Simulation summary

ordered CaSe0.25Te0.75 in Cmmm by DFT-r2SCAN => hole mass (harmonic mean over directions) 0.393 m_e
Pt4Sb in I4/m by DFT-PBEsol => density of states within about 0.2 eV of the Fermi level 0.928 states/eV per atom
Mg3ZnSe2Te2 in Amm2 by DFT-r2SCAN (remark: without LO-TO splitting) => highest zone-center phonon frequency 302 cm⁻¹
RbCdP in P-6m2 by DFT (LDA) => formation energy -0.4 eV per atom
RbMg4P2As in P4/mmm by mBJ => computed band gap 2.0 eV
Ba2MgH6 in P-3m1 by DFT-r2SCAN => static dielectric constant 14
TaW2MoP4 in C2 by revTPSS (remark: doubtful: it includes the strain energy of another functional's geometry) => formation energy -0.6 eV per atom
Mg2NiCu in Fm-3m by vdW-DF2 => formation energy -0.2 eV per atom
KNa2SbO4 in I-42m by DFT-PBEsol => mean electron effective mass 0.45 electron masses
InAl3As2Sb2 in R3m, -3% biaxial strain in the (0001) plane by DFT-r2SCAN => lowest optical phonon at the zone centre (negative if imaginary) 40.96 cm⁻¹
MoGeO2 in R-3m, -1% strain applied along the [11-20] axis by DFT-PBEsol => lowest optical phonon at the zone centre (negative if imaginary) 75.44 cm⁻¹
Zn3TeS2 in I2_12_12_1 by DFT-PBEsol (remark: without LO-TO splitting) => highest zone-center phonon frequency 324 cm⁻¹
MnFePtGa in F-43m, cell parameters taken from MnFeNiGa by PBEsol+SOC => density of states within about 0.2 eV of the Fermi level 0.532 states/eV per atom, largest spin moment on one atom 2.771 μB, largest orbital moment on one atom, in size 0.042 μB
ordered K1.5Rb0.5S in P-4m2, under an applied pressure of 0.5 GPa by PET-OMat-S (machine-learned potential) => volume 35 Å³ per atom
Au4S4I3Br in P1 by optB86b-vdW => mean electron effective mass 0.69 electron masses
rock-salt InN in Fm-3m, +6.75% shear strain between [110] and [001] by DFT-HSE06 => computed smallest direct gap 1.561 eV, energy relative to the unstrained cell 24.71 meV/atom, shear stress 9.394 GPa [lab value: unstrained InN (wurtzite, P63mc): band gap = 0.7 eV (298 K, approximate)]
ordered Zn0.75Hg0.25Se in P-43m by DFT-r2SCAN => volume 24 Å³ per atom
TiWC in P31m by PET-OMAD-S (machine-learned potential) => volume 12 Å³ per atom
CuInSn in Ima2 by PET-OMat-S (machine-learned potential) => lowest optical phonon at the zone centre (negative if imaginary) 66.55 cm⁻¹
HfAg5 in P4/mmm, +2% biaxial strain parallel to (001) by DFT-r2SCAN => lowest optical phonon at the zone centre (negative if imaginary) 56.89 cm⁻¹
CsRb2BiF6 in R3, -0.5% biaxial strain parallel to (0001) by DFT-HSE06 => volume 24 Å³ per atom
MgRuPdIn in F-43m by WC => formation energy -0.3 eV per atom
SrAlSiO4F in C2/c by DFT-r2SCAN => mean electron effective mass 0.44 electron masses
CsRb2I3 in P-3m1 by PBEsol0 => bulk modulus 11 GPa